formula & space group & system & functional & result \\
\hline
Co4AgFe & Pmm2 & - & PBEsol+DMFT & long-time d-shell moment in the paramagnet (maximum over sites) 2.273 μ_B; largest unscreened (instantaneous) d-shell local moment 2.606 μ_B \\
TaMn4PtC2 & Immm & - & PBEsol+DMFT & long-time d-shell moment in the paramagnet (maximum over sites) 0.569 μ_B; largest unscreened (instantaneous) d-shell local moment 2.030 μ_B; quasi-particle mass in units of the bare band mass 1.614 \\
W2V2S5Te3 & Pm & -1.5% biaxial strain in the (100) plane & PBEsol+DMFT & long-time d-shell moment in the paramagnet (maximum over sites) 0.438 μ_B; largest unscreened (instantaneous) d-shell local moment 1.882 μ_B; quasi-particle mass in units of the bare band mass 1.253 \\
PtNi3SiGe & P-6m2 & - & PBEsol+DMFT & long-time d-shell moment in the paramagnet (maximum over sites) 0.106 μ_B; largest unscreened (instantaneous) d-shell local moment 0.993 μ_B; quasi-particle mass in units of the bare band mass 1.369 \\
ZrNb3Mo3Al & R3 & - & PBEsol+DMFT & long-time d-shell moment in the paramagnet (maximum over sites) 0.101 μ_B; largest unscreened (instantaneous) d-shell local moment 1.782 μ_B; quasi-particle mass in units of the bare band mass 1.103 \\
PdNO2F6 & Cmmm & - & PBEsol+DMFT & long-time d-shell moment in the paramagnet (maximum over sites) 0.734 μ_B; largest unscreened (instantaneous) d-shell local moment 1.385 μ_B \\
vanadium fluoride (VF3) & C2/m & - & PBEsol+DMFT & long-time d-shell moment in the paramagnet (maximum over sites) 1.964 μ_B; largest unscreened (instantaneous) d-shell local moment 2.082 μ_B \\
V2CSb & P6_3/mmc & biaxial ε∥ = +3%, (0001) plane & PBEsol+DMFT & long-time d-shell moment in the paramagnet (maximum over sites) 0.263 μ_B; largest unscreened (instantaneous) d-shell local moment 1.839 μ_B; quasi-particle mass in units of the bare band mass 1.273 \\
TiOF & P4_12_12 & in the unit cell of VOF & PBEsol+DMFT & long-time d-shell moment in the paramagnet (maximum over sites) 0.967 μ_B; largest unscreened (instantaneous) d-shell local moment 1.283 μ_B \\
magnesium rhodium sulfide (MgRh2S4) & Fd-3m & - & PBEsol+DMFT & long-time d-shell moment in the paramagnet (maximum over sites) 0.000 μ_B; largest unscreened (instantaneous) d-shell local moment 1.156 μ_B \\
MoGe2 & P6222 & on the lattice of TaGe2 & PBEsol+DMFT & long-time d-shell moment in the paramagnet (maximum over sites) 0.119 μ_B; largest unscreened (instantaneous) d-shell local moment 1.751 μ_B; quasi-particle mass in units of the bare band mass 1.097 \\
Fe2Co3 intermetallic & R-3m & - & PBEsol+DMFT & long-time d-shell moment in the paramagnet (maximum over sites) 2.292 μ_B; largest unscreened (instantaneous) d-shell local moment 2.615 μ_B \\
vanadium sulfide (VS) & Pnma & under uniaxial strain of -0.8% in the [100] direction & PBEsol+DMFT & long-time d-shell moment in the paramagnet (maximum over sites) 0.443 μ_B; largest unscreened (instantaneous) d-shell local moment 1.906 μ_B; quasi-particle mass in units of the bare band mass 1.543 \\
HfRh5Ni2 intermetallic & I4/mmm & - & PBEsol+DMFT & long-time d-shell moment in the paramagnet (maximum over sites) 0.230 μ_B; largest unscreened (instantaneous) d-shell local moment 1.254 μ_B; quasi-particle mass in units of the bare band mass 1.448 \\
CaFe2Si2 & I4/mmm & - & PBEsol+DMFT & long-time d-shell moment in the paramagnet (maximum over sites) 0.558 μ_B; largest unscreened (instantaneous) d-shell local moment 1.765 μ_B; quasi-particle mass in units of the bare band mass 1.672 \\
cobalt aluminum germanide (CoAl6Ge2) & P-6 & under uniaxial strain of -1.5% in the [11-20] direction & PBEsol+DMFT & long-time d-shell moment in the paramagnet (maximum over sites) 0.055 μ_B; largest unscreened (instantaneous) d-shell local moment 1.305 μ_B; quasi-particle mass in units of the bare band mass 1.057 \\
Ca3Sc2Cr2As2O5 & I4/mmm & - & PBEsol+DMFT & long-time d-shell moment in the paramagnet (maximum over sites) 3.226 μ_B; largest unscreened (instantaneous) d-shell local moment 3.567 μ_B \\
titanium vanadium nitride (TiVN2) & R-3m & - & PBEsol+DMFT & long-time d-shell moment in the paramagnet (maximum over sites) 0.750 μ_B; largest unscreened (instantaneous) d-shell local moment 1.931 μ_B; quasi-particle mass in units of the bare band mass 1.829 \\
hafnium molybdenum tin selenide (HfMoSn2Se8) & C2/m & (010) plane strained biaxially by -2.25%, remaining dimensions unchanged & PBEsol+DMFT & long-time d-shell moment in the paramagnet (maximum over sites) 1.267 μ_B; largest unscreened (instantaneous) d-shell local moment 2.140 μ_B; quasi-particle mass in units of the bare band mass 1.901 \\
D0a MoNi3 & - & - & PBEsol+DMFT & long-time d-shell moment in the paramagnet (maximum over sites) 0.148 μ_B; largest unscreened (instantaneous) d-shell local moment 1.794 μ_B; quasi-particle mass in units of the bare band mass 1.343 \\
NbAu4 & R-3m & - & PBEsol+DMFT & long-time d-shell moment in the paramagnet (maximum over sites) 0.145 μ_B; largest unscreened (instantaneous) d-shell local moment 1.762 μ_B; quasi-particle mass in units of the bare band mass 1.074 \\
ilmenite NiTiO3 & - & +2% strain along [0001], no Poisson relaxation & PBEsol+DMFT & long-time d-shell moment in the paramagnet (maximum over sites) 1.863 μ_B; largest unscreened (instantaneous) d-shell local moment 1.904 μ_B \\
CrMnPt4Al2 intermetallic & P4mm & - & PBEsol+DMFT & long-time d-shell moment in the paramagnet (maximum over sites) 3.856 μ_B; largest unscreened (instantaneous) d-shell local moment 4.017 μ_B \\
V3Mn5Co3Zn intermetallic & P3m1 & in the unit cell of Nb3Mn5Co3Zn & PBEsol+DMFT & long-time d-shell moment in the paramagnet (maximum over sites) 0.963 μ_B; largest unscreened (instantaneous) d-shell local moment 2.295 μ_B; quasi-particle mass in units of the bare band mass 1.761 \\
manganese palladium oxide (MnPdO4) & P2_1/c & - & PBEsol+DMFT & long-time d-shell moment in the paramagnet (maximum over sites) 2.908 μ_B; largest unscreened (instantaneous) d-shell local moment 3.115 μ_B \\
CoFe5 & Amm2 & +0.8% uniaxial strain along [100] & PBEsol+DMFT & long-time d-shell moment in the paramagnet (maximum over sites) 0.526 μ_B; largest unscreened (instantaneous) d-shell local moment 1.917 μ_B; quasi-particle mass in units of the bare band mass 1.618 \\
Co6Ge5Al & Cmmm & - & PBEsol+DMFT & long-time d-shell moment in the paramagnet (maximum over sites) 0.358 μ_B; largest unscreened (instantaneous) d-shell local moment 1.375 μ_B; quasi-particle mass in units of the bare band mass 1.617 \\
gamma-Nb4N3 & I4/mmm & -0.75% uniaxial strain along [110] & PBEsol+DMFT & long-time d-shell moment in the paramagnet (maximum over sites) 0.088 μ_B; largest unscreened (instantaneous) d-shell local moment 1.630 μ_B; quasi-particle mass in units of the bare band mass 1.102 \\
Co2Pt3 intermetallic & C2/m & in the unit cell of Co2Ni3 & PBEsol+DMFT & long-time d-shell moment in the paramagnet (maximum over sites) 0.434 μ_B; largest unscreened (instantaneous) d-shell local moment 1.459 μ_B; quasi-particle mass in units of the bare band mass 1.451 \\
chromium cobalt germanide (CrCo2Ge) & P4/mmm & (110) plane strained biaxially by +1.6%, remaining dimensions unchanged & PBEsol+DMFT & long-time d-shell moment in the paramagnet (maximum over sites) 3.083 μ_B; largest unscreened (instantaneous) d-shell local moment 3.424 μ_B \\
Co2AlIn intermetallic & P-3m1 & - & PBEsol+DMFT & long-time d-shell moment in the paramagnet (maximum over sites) 0.363 μ_B; largest unscreened (instantaneous) d-shell local moment 1.382 μ_B; quasi-particle mass in units of the bare band mass 1.661 \\
TiMoTaO6 & P-31c & - & PBEsol+DMFT & long-time d-shell moment in the paramagnet (maximum over sites) 2.761 μ_B; largest unscreened (instantaneous) d-shell local moment 2.937 μ_B \\